Computed values

non-crystalline Ga-Zn oxide of metal composition Ga:Zn = 1:1, Zn atom (bonded to 4 O; 2.85 Å from the defect) at an O vacancy holding one H (charge +1; as H on metal; the missing O was bonded to 2 Ga and 1 Zn; nearest metals Ga at 1.8 Å, Ga at 1.9 Å, Zn at 2.6 Å, Zn at 2.9 Å and Ga at 3.3 Å) by r²SCAN (remark: not checked against measurements; a learned potential made the glass; without the cell's charged background, about 0.2 eV higher per unit of positive charge; with the core hole its sign may differ) => initial-state Zn 1s core-level binding energy shift relative to the Zn average in the defect-free film -0.07 eV, Zn 1s binding energy shift without final-state effects, relative to the same atom in the absence of the defect -0.34 eV
ZrN(100)-supported Pd_5 cluster (bare support), most favorable adsorption geometry found, cluster unreacted with the surface by r2SCAN+rVV10 (remark: this method missed its lab check; the program warned about an electronic state; this method wrongly makes the bulk metal magnetic) => formation energy per atom with respect to bulk metal 0.45 eV
(2×1) Si(001) with H termination everywhere else, band of the wag of NH2 bonded to Ge (mixed with the Ge-N stretch of NH2 bonded to Ge; one mode per cell) at the reacting site after the step NH3(g) → NH2* + H* (at the two atoms of one dimer (bare Ge and bare Ge)), lateral cell size 2.4 nm² by GGA-PBEsol (remark: not checked against measurements; the product may have lower forms; rough, from few k-points) => integrated IR absorption intensity per cell, summed over both in-plane polarisations 54 km/mol
V_N near the interface of coherently strained Al0.25Ga0.75N on GaN(0001), 0.9 Å into the GaN from interface 2, the N face, (000-1), of GaN against Al0.25Ga0.75N, total charge +1, reaction: the N vacancy + H2 → 2 H on its cations by r²SCAN (remark: one path at one site in one model; the H2 is bound to the site; only H's modes are counted; not checked against measurements) => zero-point energy contribution to the forward reaction barrier for hydrogen (¹H) -0.120 eV, zero-point energy contribution to the forward reaction barrier for deuterium -0.085 eV, ΔZPE of the reverse barrier with hydrogen -0.053 eV, ZPE correction to the reverse activation energy (D) -0.038 eV, reaction-energy shift from zero-point motion for ¹H -0.067 eV, zero-point vibrational energy (ZPVE) correction to the energy of reaction, deuterium case -0.047 eV
dimerized Ge(100) (2×1) with a monolayer of H, one on each dimer atom, C atom (in C2H5Zn; bonded to 2 H, C and Zn) of the adsorbed product of the step Ge-H* + ZnEt2 → Ge-ZnEt* + C2H6, surface concentration Γ = 0.78 nm⁻² by r2SCAN ΔSCF on r2SCAN+rVV10 geometries (remark: not checked against measurements; the product may have lower forms) => ΔBE(C 1s) relative to C bonded to 2 H, C and Zn in gaseous ZnEt2 -1.07 eV, ΔE_i for C 1s relative to C bonded to 2 H, C and Zn in gaseous ZnEt2 0.56 eV, final-state (screening) part of the C 1s shift (relative to C bonded to 2 H, C and Zn in gaseous ZnEt2) -1.63 eV
dehydroxylated α-quartz SiO2(0001) with a siloxane-bridge termination, band of the antisymmetric Si-C stretch of CH3 bonded to Si (mixed with the rock of CH3 bonded to Si; one mode per cell) at the reacting site after the step SiMe3(NMe2) → SiMe3* + NMe2*, lateral cell size 1.4 nm² by rev-vdW-DF2 (remark: not checked against measurements; the product may have lower forms) => infrared band strength per cell for out-of-plane polarisation 0.3 km/mol
otherwise clean InN(10-10) surface, reaction NH3(g) + H* → NH2* + H2(g) (exchange with a surface group; the molecule's H atom bonds to the surface group's H atom, and the rest of the molecule stays on the surface) at a surface In atom, 1.61 nm² slab cell by r2SCAN+rVV10 (remark: not checked against measurements) => adsorption energy before reaction (negative if bound) -1.54 eV, reaction energy ΔE, separated reactants → separated products -0.33 eV, ΔE_rxn from the separated reactants to the adsorbed products, prior to desorption -0.47 eV, product desorption energy 0.14 eV
monoclinic HfO2, Ta–Sn defect pair (Ta_Hf–Sn_Hf), spin magnetic moments of 0 and 1 μB in charge states +1 and 0, respectively, metastable in charge state 0 by DD-r2SCAN (remark: one charge is never the lowest (negative U); the host also self-traps holes; such values missed their lab check) => vertical optical emission energy, defect to valence band, charge 0 before capture 4.08 eV, vertical photoionization energy for hole emission from charge state +1 5.94 eV